Calculated properties

r²SCAN+rVV10 gives a film of TiRe(100) on AlInP2(100) [zincblende (110)] (remark: this method failed a lab check: work of separation) a work of interfacial separation of 3.94 J/m^2.